DFT results

zircon-type ZrSiO$_4$, O-site F neighboring H at an interstitial site (F$_\text{O}$–H$_\text{i}$), charge +1, spin 1/2, about C1 symmetry, nucleus: O with 1 Si at 1.61 Å and 2 Zr at 2.21 to 2.23 Å, 2.21 Å from the atom with the most spin by r²SCAN on HSE06 geometries (remark: this charge is never the stable one) => net unpaired spin inside the atomic Voronoi polyhedron 0.031 electrons
wurtzite AlN [P6$_3$mc], Al-site Ca neighboring Al-site Zn (Ca$_\text{Al}$–Zn$_\text{Al}$), charge +1, spin 3/2, about Cs symmetry, nucleus: Al with 4 N at 1.86 to 1.89 Å, 3.97 Å from the atom with the most spin, mean of 2 alike by DD-PBE0 on HSE06 geometries (remark: a state with opposed spins is lower; the ground state is unsure; the isotropic part lacks core polarization) => ²⁷Al isotropic hyperfine coupling constant -8.29 MHz, b(²⁷Al) = (A$_∥$ − A$_{iso}$)/2 0.26 MHz
amorphous-phase GeS$_2$, one N2 molecule, lowest-energy site in one cell, centered 3.3 Å from the nearest atom of the pristine glass, shortest contact N–Ge 2.98 Å by r²SCAN+rVV10 (remark: not checked against measurements; a learned potential made the glass) => gas insertion energy E$_{ins}$ (w.r.t. the free gas, negative for binding) -0.19 eV, zero-point energy (ZPE) contribution to the energy of solution 0.03 eV
pre-abstraction complex for Zn(C$_2$H$_5$)$_2$ + NH$_2$ → Zn(C$_2$H$_4$)(C$_2$H$_5$) + NH$_3$ (gas phase), spin doublet by ωB97X-D3(BJ) => C-H bond length (bond that breaks during the reaction) 1.10 Å, Mayer bond order of the reaction's scissile C–H bond 0.96, N-H internuclear distance for the bond formed in going from reactants to products 2.96 Å, Mayer bond index of the N-H bond that the reaction creates 0.00
aqueous HO$_2$⁻ etch step that breaks the Si-O bond of the SiO$_2$ model cluster Si(OSiH$_3$)$_3$-OH but not the etchant's O-O bond, 3 added explicit waters, c(etchant) = 1 mol/L, along the associative path by ωB97M-V/C-PCM//B3LYP-D4 (remark: this method missed its lab check) => Gibbs free energy change from the separated reactants to the product complex at 25 °C 15.7 kJ mol⁻¹
Zn$_{0.67}$Mg$_{0.33}$O:Sn with compensating cation vacancies, layered hexagonal with the layers fixed flat, cation-site fractions 4.17% Sn and 4.17% vacant, unstressed, disorder represented by a single Zn$_{28}$Mg$_{16}$Sn$_2$O$_{48}$ quasirandom cell by DFT (r2SCAN) (remark: not checked against measurements) => a-axis lattice parameter 3.457 Å, c lattice parameter 4.373 Å
4H-SiC (P63mc) with V on 2.78% of the C sites (1.3×10²¹ cm⁻³), periodic array of neutral dopants, site beside 4 Si (hexagonal), at the undoped r2SCAN lattice, site symmetry m, no spin-orbit coupling by TASK on r²SCAN geometries (remark: not checked against measurements; another form is close in energy, and other methods may prefer it; other states lie between the host-like edges) => calculated doping-induced band gap change between the host-like band edges 0.048 eV
anatase TiO2 [I41/amd], Mn on Ti's site, charge +1, spin 2, about Cs symmetry, nucleus: Ti with 6 O at 1.91 to 1.99 Å, 3.0 Å from the atom with the most spin by PBEsol on HSE06 geometries (remark: a lower, rearranged state exists; a state with opposed spins is lower; the ground state is unsure; not a gapped ground state in this method) => net unpaired spin inside the atomic Voronoi polyhedron 0.015 electrons
W [Im$\bar{3}$m], substitutional Ca dopant (Ca$_\text{W}$) by RPBE on r²SCAN geometries (remark: not checked against measurements) => heat of solution of Ca from bulk calcium 3.42 eV
α-Al$_2$O$_3$ [R$\bar{3}$c], Al-site C neighboring Al-site Ca (C$_\text{Al}$–Ca$_\text{Al}$), charge -1, spin 1/2, about C1 symmetry, nucleus: C with 3 O at 1.34 to 1.43 Å, part of the defect and with the most spin by DD-PBE0 on HSE06 geometries => ¹³C Fermi contact term a 704 MHz, axial component b of the carbon-13 hyperfine tensor (A∥ = a + 2b) 76.2 MHz, net unpaired spin inside the atomic Voronoi polyhedron 0.707 electrons
cubic In$_2$O$_3$, diffusion of In-site Sc via In vacancies, path: the lowest for long-range travel, charge -3 by DFT-PBEsol (remark: a rival form or path lies close; not checked against measurements) => activation volume for migration (positive when the barrier increases with pressure) 1.7 Å^3, strain derivative of the migration barrier for biaxial strain in the (001) plane (tensile positive), minimum over orientations -105 meV/%, rate of change of the diffusion barrier with equibiaxial tensile strain in the (001) plane, highest value over orientations 109 meV/%, minimum strain derivative of the migration barrier over orientations, uniaxial stress along [110] (tensile strain positive) -39 meV/%, max. dE_m/dε over orientations (uniaxial stress ∥ [110], tensile ε > 0) 60 meV/%
bare MgO(100) surface, surface Mg atom (bonded to 5 O, and to O of the adsorbate; 0.1 Å above the adsorbate-free surface's top heavy atom; one of 2 alike) beside reacted hexafluoroacetylacetone (enol) (split into C5HF6O2 (on Mg) and H (on O)), surface coverage 0.71 nm⁻² by HSE06 ΔSCF on r²SCAN+rVV10 geometries (remark: its lab check passed, but had no case like this; other products may be lower) => XPS chemical shift of Mg 2p3/2 from the substrate component 0.92 eV
clean GaAs(110) (ε$_∥$ = +1.5%), reaction PH3(g) → PH2* + H* (dissociative adsorption; PH2 goes to the Ga atom and H to the As atom) at two bonded surface atoms (bare Ga and bare As), A = 1.39 nm² per surface cell by r²SCAN+rVV10 => P-Ga internuclear distance across the new bond in the optimized product structure 2.33 Å, H-As internuclear distance across the new bond in the optimized product structure 1.51 Å
a-InGaZnO$_4$ cooled at a rate of 270 × 10¹² K/s, hydroxyl's H at interstitial H (charge +1) by DFT (r2SCAN) (remark: such values missed their lab check, which had only other elements; a learned potential made the glass; some sites include a lasting rearrangement of the glass) => ²H C_Q magnitude (mean of 36 sites) 0.248 MHz, smallest absolute ²H quadrupole coupling constant C_Q among 36 sites 0.130 MHz, largest ²H NMR quadrupolar coupling magnitude C_Q in a set of 36 sites 0.306 MHz, standard deviation (1σ) of the magnitude of the ²H quadrupolar coupling constant C_Q over 36 sites 0.047 MHz, absolute ²H quadrupole coupling constant C_Q, averaged over the 7 sites where the attached O is coordinated by 2 In and 1 Zn 0.256 MHz
Zn$_2$SnO$_4$ (P$_{4122}$) with Ge replacing 12.5% of the Zn atoms, i.e. 3.1×10²¹ Ge atoms per cm³, neutral dopants periodically arranged on sites of symmetry 2 with 4-fold oxygen coordination, undoped lattice constants from r2SCAN, SOC omitted by DFT (r2SCAN) (remark: not checked against measurements; another form is close in energy, and other methods may prefer it) => calculated average energy of the Ge s in-gap band measured from the valence-band maximum 1.95 eV, calculated low-energy edge of the Ge s gap level, E − E$_V$ 1.04 eV, calculated Ge s in-gap band maximum above the valence-band maximum 2.42 eV, degree of filling of the Ge s level within the gap 100 %, Ge character of the Ge s-like in-gap state 31 %
a-InGaZnO (In:Ga:Zn = 4:1:1), In atom (with a share of the trapped electrons; neighbours O at 2.06, 2.15 and 2.15 Å; nearest metal In at 2.74 Å; 4.9 Å from the defect) at interstitial H (charge -1; as a hydroxyl; nearest metals Zn at 2.5 Å, In at 2.5 Å, In at 2.7 Å, In at 2.8 Å and In at 3.0 Å) by r²SCAN ΔSCF (remark: not checked against measurements; a learned potential made the glass; metals trap two of the electrons, and in HSE06 such forms are almost never as stable as charge +1; includes a lasting rearrangement of the glass; without the cell's charged background, about 0.2 eV higher per unit of positive charge) => ΔE$_B$(In 3d) with respect to the pristine-film In average -0.02 eV
fluorinated ($\bar{1}$11) facet of m-HfO$_2$ carrying 18.3 F per nm², one impact of a neutral 25 eV Ar atom, incident at 55° from the normal, on a line that passes 1.61 Å from F 1.2 Å above the top and 1.79 Å from F 0.3 Å above the top, slab at 0 K, at the moment of the greatest force on the projectile by RPBE on r²SCAN geometries (remark: not checked against measurements; one trajectory, not a mean) => potential energy change ΔE$_{pot}$ from the resting slab and far-off projectile 10.44 eV
wurtzite ZnO [P6$_3$mc], O-site N neighboring a missing Zn atom (N$_\text{O}$–V$_\text{Zn}$), charge -2, Cs symmetry, local vibrational mode: the 3rd highest of 3, in a phonon gap by DFT (r2SCAN) (remark: its lab check passed, but had no case like this) => wave number within the harmonic approximation 316 1/cm, localised-mode wavenumber in the harmonic approximation for ¹⁵N rather than ¹⁴N on the defect's N site 312 1/cm
additional silver atom in the amorphous Zr$_2$Al$_2$O$_7$ matrix, charge state +1, averaged over cells by r²SCAN+rVV10 on r²SCAN geometries (remark: not checked against measurements; a learned potential made the glass) => effective migration barrier over 10 Å, measured from the lowest site 2.40 eV
a-InGaZnO (In:Ga:Zn = 2:1:2), Ga atom (neighbours O at 1.83, 1.86 and 1.96 Å; nearest metal Ga at 2.72 Å; 2.26 Å from the defect) with the most spin in its sphere at an O vacancy holding one H (charge 0; as H on metal; the missing O was bonded to 2 Ga and 1 Zn; nearest metals Ga at 1.7 Å, Zn at 1.9 Å, Ga at 2.3 Å, Zn at 3.0 Å and In at 3.4 Å) by HSE06 on r²SCAN geometries (remark: not checked against measurements; a learned potential made the glass; it may ionize in a larger cell; this method's Ga and In couplings were 30 to 70% too small in two measured radicals; the isotropic part lacks core polarization; this form is never the stable one in HSE06) => isotropic average Tr(A)/3 of the ⁶⁹Ga hyperfine tensor 3103 MHz, principal hyperfine parameter A$_{ii}$(⁶⁹Ga), smallest by absolute value 3028 MHz, principal ⁶⁹Ga hyperfine coupling constant of intermediate magnitude 3029 MHz, ⁶⁹Ga HFC tensor principal value of greatest magnitude 3252 MHz
Mo$_2$C [Pbcn], V_C–B complex, B adjacent to 6 Mo, counting the cost of creating the vacancy, α-rhombohedral boron as B source, pure C as sink for the removed atom by RPBE on rescaled r²SCAN geometries (remark: not checked against measurements) => dissolution energy neglecting zero-point vibrations -0.04 eV
β-Si$_3$N$_4$(0001) surface terminated with 6.0 OH and 6.0 NH per nm², band of the Si-O stretch of OH bonded to Si (the higher in wavenumber of 2 such; one mode per cell), in-plane cell area of 1.5 nm² by rev-vdW-DF2 => mean bond distance of the stretching bonds 1.645 Å
the gas-phase ligand exchange MoO2Br2 + SiCl(CH3)3 → MoO2BrCl + SiBr(CH3)3 by PW6B95-D3(BJ)//ωB97X-D3(BJ) (remark: not checked against measurements) => enthalpy of activation at 298 K (singlet pathway, from separated reactants) 99.6 kJ mol⁻¹
otherwise hydrogen-terminated Si(110) surface, band of the Si-H stretch of SiH bonded to Ge and two Si (one mode per cell) at the reacting site after the step AsH3(g) → AsH2* + H* (at two bonded surface atoms (bare Ge and bare Ge)), in-plane cell area of 1.3 nm² by r²SCAN+rVV10 (remark: the product may have lower forms) => wave number (harmonic) 2148 1/cm, Morse-estimated fundamental ν$_{01}$ 2068 1/cm, harmonic frequency with H replaced by D 1545 1/cm
amorphous GaZnO_x (Ga/Zn = 2/1), Ga atom (neighbours O at 1.83, 1.88 and 1.90 Å; H at 1.56 Å; nearest metal Ga at 3.00 Å; 1.56 Å from the defect) at interstitial H (charge -1; as H on metal; nearest metals Ga at 1.6 Å, Ga at 2.7 Å, Zn at 3.0 Å, Zn at 3.0 Å and Ga at 3.1 Å) by LAK on r²SCAN geometries (remark: such values missed their lab check; a learned potential made the glass; usually not the lowest form at this charge; the sign means little, as η is near 1) => ⁷¹Ga quadrupolar coupling constant C_Q -16.7 MHz, electric-field-gradient (EFG) asymmetry η 0.96
the sublimation Cu2(C6H6F9O3P)4(O2CCF3)2(s) → Cu2(C6H6F9O3P)4(O2CCF3)2(g) (C6H6F9O3P has SMILES FC(F)(F)COP(OCC(F)(F)F)OCC(F)(F)F), molecular crystal, space group P21/c, 2 formula units per primitive cell, an ordered model of a disordered crystal by rev-vdW-DF2 (remark: this method missed its lab check on differences between like compounds) => ΔZPE of sublimation -6.8 kJ mol⁻¹
activated complex in the gas-phase protolytic reaction between MoH$_2$(O)Cl$_2$ and H$_2$ that yields MoH$_3$(O)Cl and HCl, singlet-state reaction by ωB97X-V => forming H–Cl bond length 1.67 Å, H–Cl Mayer bond order (forming bond) 0.32
amorphous InGaO_x (In/Ga = 1/1), O atom (neighbours Ga at 1.81 Å (which has 4 O), Ga at 1.92 Å (5 O), In at 2.22 Å (5 O); 3.31 Å from the defect) at an O vacancy holding one H (charge -1; as H on metal; the missing O was bonded to 3 In and 1 Ga; nearest metals Ga at 1.5 Å, In at 2.4 Å, In at 2.4 Å, In at 2.5 Å and Ga at 3.6 Å) by LAK ΔSCF on r²SCAN geometries (remark: not checked against measurements; a learned potential made the glass; it may ionize in a larger cell; metals trap two of the electrons, and in HSE06 such forms are almost never as stable as charge +1; without the cell's charged background, about 0.2 eV higher per unit of positive charge) => ΔE$_B$(O 1s) with respect to the pristine-film O average -0.81 eV
bcc Mo Σ5 (210)[001] symmetrical tilt grain boundary with Se impurity, solute coverage of one atom per 0.89 nm² by DFT (r2SCAN) (remark: not checked against measurements) => FS segregation energy with the solute in its most stable site on either fracture surface, substitutional site in bulk Mo as zero (negative = bound) -4.85 eV
surface step SiH$_3$CH$_3$* → CH$_3$* + SiH$_3$* on Si-terminated C54-TiSi$_2$(111) with a preadsorbed CH$_3$CH(CH$_3$)O coverage of 4.4 nm⁻², in-plane cell area 1.36 nm² by rev-vdW-DF2 (remark: this method missed its lab check on clean surfaces' barriers; the layer has a lower arrangement that the search missed; the surface itself rearranges; counts from the reactant's rearranged layer; the top may be too high, as its layer is in a higher form than the reactant's; the search may have missed a lower arrangement of the layer) => transition-state level on the energy profile, with the gas-phase reactant as zero 1.74 eV
wurtzite GaN, Ga-site Li neighboring Ga-site Mg (Li$_\text{Ga}$–Mg$_\text{Ga}$), charge -1, spin 1, about Cs symmetry, nucleus: Ga with 4 N at 1.92 to 1.96 Å, 5.13 Å from the atom with the most spin by hybrid DFT (HSE06) (remark: the isotropic part lacks core polarization) => gallium-69 hyperfine parameter along the principal axis of weakest coupling -45.3 MHz, ⁶⁹Ga principal hyperfine coupling constant (second largest in magnitude) -48.4 MHz, gallium-69 hyperfine parameter along the principal axis of strongest coupling -49.5 MHz
a-InGaZnO (In:Ga:Zn = 10:1:1), In atom (with a share of the trapped electrons; neighbours O at 2.20, 2.29, 2.30, 2.37 and 2.38 Å; nearest metal Ga at 2.80 Å; 2.0 Å from the defect) at an O vacancy with one H 3.3 Å away (charge -1; as H on metal; the missing O was bonded to 2 Ga and 1 Zn; the metals nearest to the vacant site are Ga at 1.6 Å, In at 2.0 Å, Ga at 2.2 Å, Zn at 3.3 Å and In at 3.7 Å) by HSE06 on r²SCAN geometries (remark: such values missed their lab check, which had only other elements; a learned potential made the glass; it may ionize in a larger cell; metals trap two of the electrons, and in HSE06 such forms are almost never as stable as charge +1; includes a lasting rearrangement of the glass) => quadrupole coupling constant C_Q of ¹¹⁵In -155 MHz, electric-field-gradient (EFG) asymmetry η 0.72